Calculated properties

Formula  Symmetry  Case  Functional  Remark  Result
Sr₂RuNbO₆  P4/mmm  -1.5% biaxial strain parallel to (001)  PBE  -  energy relative to the unstrained cell 7.858 meV/atom; mean in-plane stress, positive in tension -6.402 GPa
BaMnSb₂  I4/mmm  under biaxial strain of +2.4% in the (001) plane, other dimensions fixed  MACE-MPA-0 (machine-learned potential)  not the ground state  energy relative to the unstrained cell 9.241 meV/atom; mean in-plane stress, positive in tension 1.915 GPa
TaW2  Fmmm  +1.5% biaxial strain in the (001) plane  SevenNet-0 (machine-learned potential)  -  energy relative to the unstrained cell 6.512 meV/atom; mean in-plane stress, positive in tension 4.188 GPa
W2GeSi3  Amm2  +1% uniaxial strain along [100]  PBE  -  energy relative to the unstrained cell 1.749 meV/atom; uniaxial stress, positive in tension 4.056 GPa
Rb₂K₃Cl₅  C2/m  -1.2% biaxial strain parallel to (010)  SevenNet-0 (machine-learned potential)  -  energy relative to the unstrained cell 0.747 meV/atom; mean in-plane stress, positive in tension -0.344 GPa
In6AlAs4Sb3  Imm2  +0.5% biaxial strain in the (001) plane  PBE+D3(BJ)  -  energy relative to the unstrained cell 0.313 meV/atom; mean in-plane stress, positive in tension 0.326 GPa
LiC  Immm  -1.5% biaxial strain parallel to (100)  PET-OMAD-S (machine-learned potential)  -  energy relative to the unstrained cell 2.430 meV/atom; mean in-plane stress, positive in tension -2.318 GPa
Mg₆CoNi₂  P2  under biaxial strain of +2% in the (001) plane, other dimensions fixed  EAM (force field)  doubtful: it relaxed to a cell whose proportions differ from the given one's by over 8%  energy relative to the unstrained cell 6.003 meV/atom; mean in-plane stress, positive in tension 2.365 GPa
CoAg₂Cu  Pmm2  -3% biaxial strain parallel to (001)  PET-OMat-S (machine-learned potential)  -  energy relative to the unstrained cell 12.76 meV/atom; mean in-plane stress, positive in tension -4.533 GPa
Cu₄NH  P4̄3m  -1.2% biaxial strain parallel to (001)  PET-OMat-S (machine-learned potential)  -  energy relative to the unstrained cell 0.092 meV/atom; mean in-plane stress, positive in tension -0.212 GPa
Ga7AlP6Sb2  Pm  -3% biaxial strain in the (001) plane, other dimensions held  PBEsol  -  energy relative to the unstrained cell 23.35 meV/atom; mean in-plane stress, positive in tension -5.867 GPa
Au₅Ag  P2/m  +2.4% biaxial strain parallel to (001)  PET-OMAD-S (machine-learned potential)  -  energy relative to the unstrained cell 7.934 meV/atom; mean in-plane stress, positive in tension 3.035 GPa
Cd₅S₂SeTe₂  R3m  +1% biaxial strain parallel to (0001)  PBEsol  -  energy relative to the unstrained cell 1.158 meV/atom; mean in-plane stress, positive in tension 0.787 GPa
zirconium chloronitride  -  ultrathin sheet, isotropic in-plane strain of -1.2%  CHGNet 0.3.0 (machine-learned potential)  -  energy relative to the unstrained cell 1.967 meV/atom; mean in-plane stress, positive in tension -1.093 N/m
TaNbC2  P4/mmm  +2% biaxial strain in the (110) plane, other dimensions held  PET-OMat-S (machine-learned potential)  -  energy relative to the unstrained cell 19.62 meV/atom; mean in-plane stress, positive in tension 13.26 GPa
Ba₂RuNbO₆  P4/mmm  +2% biaxial strain parallel to (001)  SevenNet-l3i5 (machine-learned potential)  -  energy relative to the unstrained cell 10.61 meV/atom; mean in-plane stress, positive in tension 5.980 GPa
aluminum trichloride  -  ultrathin sheet, isotropic in-plane strain of -2%  r2SCAN  -  energy relative to the unstrained cell 6.749 meV/atom; mean in-plane stress, positive in tension -1.315 N/m
Ti₂CN  P4/mmm  uniaxial strain ε = -1% along [100]  PET-OMat-S (machine-learned potential)  -  energy relative to the unstrained cell 1.352 meV/atom; uniaxial stress, positive in tension -4.396 GPa
scandium orthotantalate  I4₁/a  [110]–[001] shear strain: +1.12%  MACE-MPA-0 (machine-learned potential)  -  energy relative to the unstrained cell -0.219 meV/atom; shear stress -0.546 GPa
Na₃LiS₄  P3m1  -1% biaxial strain parallel to (0001)  PET-OMat-S (machine-learned potential)  -  energy relative to the unstrained cell 1.065 meV/atom; mean in-plane stress, positive in tension -0.825 GPa
TaMo₃As₄  P6̄m2  uniaxial strain ε = +1% along [0001]  PET-MAD-S 1.6 (machine-learned potential)  -  energy relative to the unstrained cell 1.769 meV/atom; uniaxial stress, positive in tension 3.490 GPa
LiBiTi₂O₆  R3  under biaxial strain of +3% in the (0001) plane, other dimensions fixed  PET-OMAD-S (machine-learned potential)  -  energy relative to the unstrained cell 17.49 meV/atom; mean in-plane stress, positive in tension 7.714 GPa
Ti4C3N  Pm-3m  +3% uniaxial strain along [001]  PET-MAD-S 1.6 (machine-learned potential)  -  energy relative to the unstrained cell 12.28 meV/atom; uniaxial stress, positive in tension 12.45 GPa
ScInNb2O8  P2  +4.5% shear strain between [001] and [010]  PBEsol  -  energy relative to the unstrained cell 4.607 meV/atom; shear stress 2.716 GPa
Al5P4As  I-4  -1% biaxial strain in the (001) plane  PET-OMAD-S (machine-learned potential)  -  energy relative to the unstrained cell 1.435 meV/atom; mean in-plane stress, positive in tension -1.133 GPa
Co₃Pt₂Ni₃  P4̄m2  -1.6% biaxial strain parallel to (001)  SevenNet-l3i5 (machine-learned potential)  -  energy relative to the unstrained cell 6.350 meV/atom; mean in-plane stress, positive in tension -5.487 GPa
SnPbSi₂Ge₄  I4̄  -1% biaxial strain parallel to (001)  GFN1-xTB (tight binding)  -  energy relative to the unstrained cell 1.523 meV/atom; mean in-plane stress, positive in tension -0.950 GPa
CoPd₂Ni₃  C2  uniaxial strain ε = -2% along [001]  EAM (force field)  -  energy relative to the unstrained cell 2.040 meV/atom; uniaxial stress, positive in tension -2.601 GPa
SnSi4C5  I-4m2  +0.75% biaxial strain in the (001) plane  GFN1-xTB (tight binding)  -  energy relative to the unstrained cell 1.402 meV/atom; mean in-plane stress, positive in tension 2.542 GPa
caesium silver antimony iodide  P4/mmm  +3.6% biaxial strain parallel to (100)  PBEsol  doubtful  energy relative to the unstrained cell 11.54 meV/atom
MgCdZnO₃  Cm  under biaxial strain of +1.5% in the (001) plane, other dimensions fixed  PBEsol  -  energy relative to the unstrained cell 4.301 meV/atom; mean in-plane stress, positive in tension 3.650 GPa
zinc tin trioxide  R32  +2% biaxial strain parallel to (0001)  PBEsol  -  energy relative to the unstrained cell 8.702 meV/atom; mean in-plane stress, positive in tension 6.232 GPa